When the reaction Si-O + NH3 → Si-NH2 + H-O of one molecule with one Si-O bond in TiSi2O6 with an amorphous structure (attack on Si with 4 O ligands, at one bond of length 1.66 Å selected for a low TS, leaving O attached to 1 Si and 1 Ti at 142° relative to the bond) is calculated with r2SCAN+rVV10 (remark: a learned potential made the glass; other bonds change too; counted from a lower form of the glass), the zero-point energy correction to the pre-reaction complex energy (relative to the free gas and the empty glass) is 0.15 eV and the zero-point energy correction to the reaction energy (relative to the free gas and the empty glass) is 0.10 eV.
When an O atom (in Cl2MoO; bonded to Mo, and to Rh of the surface) of reacted MoOCl4 (split into Cl2MoO (on Rh) and 2 × Cl (on Rh)) on pristine Rh(111) (adsorbed at a surface density of 1.01 × 10¹⁴ per cm²) is calculated with PBEsol ΔSCF on r2SCAN+rVV10 geometries (remark: its lab check passed, but had no case like this; other products may be lower), the binding energy of the O 1s photoemission line (zero at the Fermi level, calibrated using one measured line) is 530.45 eV.
When Ca_V in divanadium nitride (V2N) in No. 162 (element-rich limits at μ_i = μ_i(pure element) or where a vacancy formation energy reaches zero, other compounds neglected) is calculated with RPBE on r2SCAN geometries (remark: not checked against measurements), the defect formation energy of dissolved Ca, V-rich chemical potentials, bulk Ca reference is 3.10 eV and the defect formation energy of dissolved Ca, N-rich chemical potentials, bulk Ca reference is 1.82 eV.
When V_Al–Be_Al in aluminum nitride (AlN) (charge -1, spin 3/2, about Cs symmetry, nucleus: Al with 4 N at 1.87 to 1.89 Å, 5.02 Å from the atom with the most spin) is calculated with hybrid DFT (HSE06) (remark: a state with opposed spins is lower; the ground state is unsure; the isotropic part lacks core polarization), the principal ²⁷Al hyperfine coupling of smallest magnitude is -7.32 MHz, the intermediate-magnitude principal value of the ²⁷Al hyperfine tensor is -8.52 MHz and the largest-magnitude principal value of the ²⁷Al hyperfine tensor is -8.71 MHz.
When Cd on Ta's site in TaSi2 in P6222 (rich limits set by the pure elements or spontaneous vacancies, ignoring other compounds) is calculated with RPBE on r2SCAN geometries (remark: not checked against measurements), the defect formation energy of dissolved Cd, Ta-rich chemical potentials, bulk Cd reference is 4.42 eV and the defect formation energy of dissolved Cd, Si-rich chemical potentials, bulk Cd reference is 3.08 eV.
We ran DFT (r2SCAN) on an In atom (neighbours O at 2.06, 2.14, 2.16 and 2.18 Å; H at 1.88 Å; nearest metal In at 3.21 Å; 1.88 Å from the defect) at an O vacancy holding one H (charge +1; as H on metal; the missing O was bonded to 4 In; nearest metals In at 1.9 Å, In at 2.2 Å, In at 2.2 Å, In at 2.7 Å and In at 3.4 Å) in glassy In2O3 (remark: not checked against measurements; a learned potential made the glass; without the cell's charged background, about 0.2 eV higher per unit of positive charge; with the core hole its sign may differ) and found that its initial-state In 1s core-level shift (CLS) from the mean In binding energy in the defect-free film is 0.47 eV and its initial-state In 1s core-level shift (CLS) from the same atom's binding energy in the pristine structure is 0.27 eV.
When calcium-doped Hf0.25Zr0.75O2 in the polar Pca2_1 phase, Ca on 3.12% of cation sites with compensating V_O on 1.56% of O sites (no applied stress, one quasirandom Zr24Hf7CaO63 supercell, single-domain homogeneous reversal by way of the T phase (P4_2/nmc)) is calculated with r2SCAN+rVV10, the average anion displacement during polarization switching, measured against the cations is 0.530 Å and the effective charge per anion over the polarisation reversal path is -1.97 e.
We ran RPBE//rev-vdW-DF2 on SiH3Cl* → SiH3* + Cl* on NbSi2(10-12), Si-terminated, 3.9 N(CH3)2 nm⁻² precoverage (periodic surface cell of 1.53 square nanometres) (remark: an adsorbed state may be short-lived; the layer rearranges into a higher form than its reference, and a lower one may exist; only an estimate, as no saddle converged; the reactant is unbound in this method, so this means little) and found that its forward activation barrier from the adsorbed reactant is 1.03 eV.